Relaxed structures from a DFT study of these cases:
- solid Mn(C13H23)2 (C13H23 has SMILES C=C(C=C([CH2-])C(C)(C)C)C(C)(C)C); molecular crystal
- gaseous Mn(C13H23)2 (C13H23 has SMILES C=C(C=C([CH2-])C(C)(C)C)C(C)(C)C)

They can include metastable forms, forms that only their symmetry keeps from distorting, and reference structures, such as a clean host or a free molecule. Many lattices were held, and may come from another functional.

The crystal (Mn(C13H23)2, net moment 20 μB), relaxed in rev-vdW-DF2 with the lattice free:
{"group": "C2/c", "cell": {"a": 21.246, "b": 11.858, "c": 20.55, "beta": 106.97}, "sites": [["C", "8f", 0.0143, 0.1398, 0.1242], ["C", "8f", 0.0516, 0.2323, 0.5834], ["C", "8f", 0.0599, 0.2617, 0.7072], ["C", "8f", 0.0625, 0.4636, 0.4503], ["C", "8f", 0.0726, 0.449, 0.3328], ["C", "8f", 0.0869, 0.1709, 0.1357], ["C", "8f", 0.0932, 0.2202, 0.0685], ["C", "8f", 0.0993, 0.2469, 0.6555], ["C", "8f", 0.1051, 0.2626, 0.1916], ["C", "8f", 0.1085, 0.4858, 0.4058], ["C", "8f", 0.1091, 0.0348, 0.6674], ["C", "8f", 0.1226, 0.3869, 0.9048], ["C", "8f", 0.1292, 0.0929, 0.9159], ["C", "8f", 0.1346, 0.0706, 0.1588], ["C", "8f", 0.1393, 0.355, 0.6557], ["C", "8f", 0.1429, 0.1414, 0.6776], ["C", "8f", 0.1597, 0.0597, 0.3462], ["C", "8f", 0.1735, 0.4214, 0.4367], ["C", "8f", 0.1773, 0.1087, 0.5012], ["C", "8f", 0.1867, 0.023, 0.9058], ["C", "8f", 0.1946, 0.3417, 0.3981], ["C", "8f", 0.2037, 0.0911, 0.166], ["C", "8f", 0.2107, 0.1523, 0.7032], ["C", "8f", 0.2118, 0.458, 0.503], ["C", "8f", 0.2199, 0.0467, 0.4702], ["C", "8f", 0.2332, 0.1064, 0.8857], ["H", "8f", 0.0024, 0.0764, 0.4164], ["H", "8f", 0.0049, 0.1072, 0.1708], ["H", "8f", 0.0144, 0.4955, 0.9275], ["H", "8f", 0.0165, 0.2155, 0.3917], ["H", "8f", 0.0184, 0.1598, 0.5798], ["H", "8f", 0.0208, 0.3083, 0.5688], ["H", "8f", 0.0263, 0.4966, 0.3143], ["H", "8f", 0.0274, 0.1891, 0.7067], ["H", "8f", 0.0288, 0.3379, 0.6949], ["H", "8f", 0.054, 0.3725, 0.4543], ["H", "8f", 0.0559, 0.0404, 0.6572], ["H", "8f", 0.0601, 0.3585, 0.3295], ["H", "8f", 0.061, 0.2946, 0.0537], ["H", "8f", 0.0719, 0.3358, 0.1764], ["H", "8f", 0.0766, 0.3398, 0.8823], ["H", "8f", 0.078, 0.1574, 0.0274], ["H", "8f", 0.0789, 0.22, 0.5459], ["H", "8f", 0.0827, 0.497, 0.5023], ["H", "8f", 0.0911, 0.0404, 0.9272], ["H", "8f", 0.0932, 0.2714, 0.7592], ["H", "8f", 0.1, 0.2298, 0.24], ["H", "8f", 0.1021, 0.4662, 0.2977], ["H", "8f", 0.1051, 0.4265, 0.6389], ["H", "8f", 0.1057, 0.1404, 0.8689], ["H", "8f", 0.1245, 0.0984, 0.4761], ["H", "8f", 0.1256, 0.1208, 0.3581], ["H", "8f", 0.1334, 0.0131, 0.2997], ["H", "8f", 0.1438, 0.2468, 0.0727], ["H", "8f", 0.1454, 0.3536, 0.9562], ["H", "8f", 0.147, 0.1538, 0.9576], ["H", "8f", 0.1561, 0.2918, 0.2005], ["H", "8f", 0.1565, 0.3694, 0.8741], ["H", "8f", 0.164, 0.3217, 0.3468], ["H", "8f", 0.1698, 0.349, 0.6207], ["H", "8f", 0.1714, 0.3753, 0.707], ["H", "8f", 0.1857, 0.4892, 0.0298], ["H", "8f", 0.1884, 0.1988, 0.5109], ["H", "8f", 0.1999, 0.1073, 0.3351], ["H", "8f", 0.2054, 0.1542, 0.8404], ["H", "8f", 0.2151, 0.1759, 0.1516], ["H", "8f", 0.2261, 0.4362, 0.1276], ["H", "8f", 0.228, 0.274, 0.4225], ["H", "8f", 0.2338, 0.2351, 0.7073], ["H", "8f", 0.2387, 0.0671, 0.2148], ["H", "8f", 0.2405, 0.0874, 0.7354], ["H", "8f", 0.2458, 0.3327, 0.0731], ["Mn", "8f", 0.2155, 0.0537, 0.6058]]}

A free molecule (26 C, 46 H and 1 Mn atoms, net moment 5 μB), relaxed in rev-vdW-DF2:
73
pbc="F F F"
H 1.876 -0.035 3.358
H -2.101 0.531 -3.16
H -2.006 1.579 1.905
H -0.444 2.425 2.038
H -1.704 2.667 3.279
H -2.237 0.841 4.947
H -1.382 -0.724 4.877
H -2.568 -0.303 3.618
H -0.167 2.107 5.073
H 1.168 1.905 3.92
H 0.793 0.612 5.096
H 3.909 -1.439 -0.516
H 4.334 -2.768 0.601
H 5.393 -1.349 0.459
H 4.178 -2.425 3.12
H 3.822 -0.815 3.793
H 5.341 -1.088 2.907
H 4.815 0.833 1.316
H 3.291 1.151 2.182
H 3.268 0.863 0.427
H -0.015 4.508 -3.155
H 0.347 3.057 -4.129
H 1.277 3.388 -2.648
H 0.113 3.157 -0.324
H -1.604 2.689 -0.268
H -1.131 4.29 -0.898
H -2.94 2.35 -2.391
H -2.149 2.509 -3.987
H -2.37 3.936 -2.953
H -1.804 -3.607 -1.197
H -1.519 -4.02 -2.913
H -3.173 -3.997 -2.263
H -3.857 -2.524 -4.113
H -2.195 -2.395 -4.754
H -3.12 -0.923 -4.365
H -4.343 -1.969 -1.676
H -3.624 -0.352 -1.88
H -3.027 -1.43 -0.597
H -1.929 -0.437 1.479
H -1.019 -1.976 1.528
H 0.672 -2.844 1.107
H 2.222 -2.824 0.122
H 1.422 1.771 -1.102
H 1.696 0.341 -2.145
H 0.172 -2.944 -2.098
H 1.102 -1.44 -2.592
C 1.312 -0.585 2.608
C -1.157 0.194 -2.738
C -0.044 -0.301 2.51
C 2.108 -1.343 1.683
C -0.31 1.175 -2.232
C -1.044 -1.226 -2.559
C -1.238 1.923 2.613
C -1.78 0.103 4.268
C 0.353 1.374 4.435
C 4.342 -1.675 0.469
C 4.269 -1.343 2.938
C 3.748 0.564 1.372
C 0.278 3.447 -3.101
C -0.845 3.226 -0.857
C -2.135 2.86 -2.944
C -2.195 -3.493 -2.222
C -2.915 -1.955 -4.046
C -3.4 -1.4 -1.634
C -0.652 0.766 3.446
C 3.599 -0.955 1.603
C -0.763 2.651 -2.285
C -2.369 -2.016 -2.602
C -0.926 -0.881 1.505
C 1.578 -2.304 0.831
C 0.948 0.894 -1.56
C 0.154 -1.867 -2.268
Mn 0.301 -0.71 -0.262

A free molecule (26 C, 46 H and 1 Mn atoms, net moment 5 μB), relaxed in rev-vdW-DF2:
73
pbc="F F F"
H -1.577 1.327 2.974
H 0.444 -1.481 -2.915
H -2.382 -2.062 0.117
H -3.123 -0.442 0.041
H -4.022 -1.808 0.748
H -3.454 -2.724 3
H -2.064 -2.083 3.921
H -1.786 -3.057 2.456
H -4.474 -0.507 2.732
H -3.561 0.903 2.149
H -3.2 0.196 3.751
H 0.828 3.013 4.64
H -0.92 2.931 4.307
H -0.054 4.477 4.12
H -1.767 3.163 1.858
H -0.586 3.399 0.551
H -0.878 4.701 1.735
H 1.475 4.885 2.215
H 1.919 3.592 1.074
H 2.473 3.525 2.772
H -2.793 1.678 -2.056
H -1.369 2.639 -1.632
H -1.732 1.154 -0.718
H -2.753 -0.265 -3.284
H -1.758 -1.168 -2.115
H -1.294 -1.098 -3.839
H -0.259 0.987 -4.808
H -0.298 2.519 -3.898
H -1.823 1.775 -4.459
H 3.612 -4.517 -1.27
H 3.435 -3.257 -0.03
H 4.515 -2.995 -1.429
H 2.783 -4.238 -3.558
H 3.537 -2.631 -3.757
H 1.791 -2.838 -4.039
H 1.237 -4.695 -1.624
H 0.208 -3.296 -2.003
H 0.926 -3.453 -0.383
H -0.493 -2.151 0.769
H 0.778 -1.633 1.905
H 1.904 -0.064 2.411
H 2.566 1.564 1.908
H 0.622 2.529 -1.423
H 2.242 1.729 -1.656
H 3.93 -1.141 -0.462
H 3.375 0.438 -1.191
C -0.751 0.786 2.515
C 1.065 -0.766 -2.382
C -1.039 -0.458 1.972
C 0.46 1.533 2.366
C 0.509 0.53 -2.225
C 2.231 -1.327 -1.774
C -3.024 -1.35 0.656
C -2.441 -2.298 2.908
C -3.476 -0.041 2.712
C 0.028 3.386 3.982
C -0.793 3.609 1.611
C 1.632 3.799 2.118
C -1.745 1.611 -1.721
C -1.719 -0.52 -3.004
C -0.819 1.563 -4.055
C 3.556 -3.429 -1.111
C 2.634 -3.156 -3.408
C 1.107 -3.613 -1.457
C -2.479 -1.008 2.057
C 0.341 3.063 2.504
C -0.934 0.774 -2.732
C 2.375 -2.864 -1.913
C -0.053 -1.28 1.271
C 1.682 0.934 2.022
C 1.165 1.595 -1.569
C 3.152 -0.608 -1.006
Mn 1.156 0.015 0.063
